* Ta3Ti3C4Si2 (space group P3m1): PBEsol density of states within about 0.4 eV of the Fermi level 0.351 states/eV per atom, shear modulus (Hill average) 139.5 GPa, Young's modulus (Hill average) 347.0 GPa, elastic constant C11 383.9 GPa, elastic constant C12 117.5 GPa, elastic constant C13 168.3 GPa
* Al9WNbTi (space group Fmm2): r2SCAN density of states within about 0.4 eV of the Fermi level 0.204 states/eV per atom
* GaRh2Hf (space group I4/mmm): HSE12 density of states within about 0.4 eV of the Fermi level 0.414 states/eV per atom
* Ga2AlCo4Ge (space group Pmmm): HSE06 density of states within about 0.4 eV of the Fermi level 0.296 states/eV per atom, spin polarisation near the Fermi level -15.81 %, largest spin moment on one atom 1.072 μB
* Ga6N2P3As (space group P3m1), +3% isotropic strain within the (0001) plane: r²SCAN-L density of states within about 0.4 eV of the Fermi level 0.054 states/eV per atom, energy relative to the unstrained cell 18.54 meV/atom, mean in-plane stress, positive in tension 5.256 GPa
* Ge13C (space group I-4m2), under biaxial strain of +2% in the (001) plane, other dimensions fixed: HSE06 density of states within about 0.4 eV of the Fermi level 0.050 states/eV per atom, energy relative to the unstrained cell 9.503 meV/atom, mean in-plane stress, positive in tension 3.426 GPa
* Al2SbAs (space group P4/mmm): LDA density of states within about 0.4 eV of the Fermi level 0.441 states/eV per atom, highest zone-centre vibration of the computed cell 275.4 cm⁻¹
* La3Y3Zn3AlTl2 (space group Imm2): TM density of states within about 0.4 eV of the Fermi level 0.772 states/eV per atom
* Co4Ni2AlIn5 (space group I4/mmm): LDA density of states within about 0.4 eV of the Fermi level 0.687 states/eV per atom
* Ga5InPSb5 (space group P3m1), in the InGa5PAs5 lattice: LDA density of states within about 0.4 eV of the Fermi level 0.100 states/eV per atom
* Ni4TaHfSi4 (space group Cmmm): LDA density of states within about 0.4 eV of the Fermi level 0.548 states/eV per atom
* 1T-tantalum ditelluride (space group P-3m1): HSE06+D3(BJ) density of states within about 0.4 eV of the Fermi level 0.460 states/eV per atom